Computed values

r²SCAN run on Sr2Ca2Mg (space group I4/mmm), (110) surface, 14.7 Å film finished: surface energy = 0.46 J/m²
vdW-DF3-opt1 run on RhPd2Cu5 (space group I4/mmm), neutral Rh-on-Pd antisite, 32-atom cell finished: density of states within about 0.4 eV of the Fermi level = 0.969 states/eV per atom
r²SCAN run on Sc2Zn3Si (space group Fmmm), V_Zn^{0} (site 2 of 2), 36-atom cell, from the pure elements finished: formation energy = 1.39 eV
r²SCAN run on Y2Ni4GeSb3 (space group P-4m2), Sn_Sb (4-fold site), 1 in 12 finished: substitution energy = 0.04 eV
r²SCAN run on RuPtNi3Al5 (110) (space group P4mm), 6.3 Å film finished: surface energy = 1.74 J/m²
r²SCAN+SOC run on SrIn2Bi (space group Pmmn), (100) surface, 9.7 Å film finished: work function = 3.48 eV
PBEsol run on Nb4CuSi (space group P4/mcc), Ag_Cu, 1 in 8 finished: density of states within about 0.4 eV of the Fermi level = 0.876 states/eV per atom
HSE06 run on Al4CO4 (space group Cmc21), Cl_C, 1 in 4 finished: substitution energy = 3.36 eV
PBEsol run on Nb3N2 (10-11) (space group R-3c), 8.7 Å film finished: surface energy = 2.70 J/m²
r²SCAN run on TaOI2, V_Ta^{0} in a sheet, 32-atom cell finished: work function = 5.12 eV
PBEsol+DMFT run on SrRuAlO6 (space group P312), V_O^{0}, 27-atom cell finished: largest lasting moment of a d shell in the paramagnet = 1.310 μB, largest instantaneous moment of a d shell = 1.997 μB
r²SCAN run on Ti5Ru6As, (001) surface slab, about 13 Å thick (on the ordered crystal's own axes), with Hf for the outermost Ti finished: density of states within about 0.2 eV of the Fermi level = 0.525 states/eV per atom
LDA run on Si8C7Ge (space group F-43m), P_C (site 2 of 2), 1 in 28 finished: computed gap between filled and empty levels = 0.000 eV
r²SCAN run on Ga2AlSb3 (space group Cm), neutral Ga vacancy, 36-atom cell finished: mean outward shift of the defect site's first shell of neighbours = -0.197 Å, largest shift of a host atom = 0.298 Å
r²SCAN+D3(BJ) run on ZrPdSn (10-10) (space group P63/mmc), 12.1 Å film finished: work function = 4.77 eV
optB88-vdW+SOC run on PuIr3B2 (space group P6/mmm) finished: density of states within about 0.4 eV of the Fermi level = 1.346 states/eV per atom, largest spin moment on one atom = 0.074 μB, largest orbital moment on one atom, in size = 0.031 μB
PBEsol run on FeNi5Ga2 (100) (space group I4/mmm), 9.2 Å film finished: surface energy = 1.99 J/m²
PBEsol run on RuNi5 (010) (space group Pmmn), 3.7 Å film finished: computed band gap = 0.00 eV
HSE06 run on CsKNiC4N4 (space group C2/c) finished: computed widest gap near the Fermi level = 4.932 eV, computed gap between filled and empty levels = 4.932 eV
r²SCAN run on Sc5Sb4Se (space group I4/m) finished: lattice constant a = 9.176 Å, lattice constant c = 5.828 Å, density = 5.351 g/cm³, mean distance to the nearest neighbour = 2.868 Å, mean distance from Sb to its 6 nearest neighbours = 2.918 Å
PET-OMat-S (machine-learned potential) run on Ni2CuSn4 (space group R-3m) (remark: without LO-TO splitting) finished: highest zone-center phonon = 219 cm⁻¹
PBEsol run on W3Mo2Ge2Si8 (space group C2/m), Zn_Ge, 1 in 6 finished: substitution energy = 0.46 eV
LDA run on CsRbPdH4 (space group I-4m2) finished: computed band gap = 2.32 eV
PBEsol run on HfIrCuAl (110) (space group F-43m), 6.6 Å film (remark: doubtful) finished: density of states within about 0.2 eV of the Fermi level = 0.577 states/eV per atom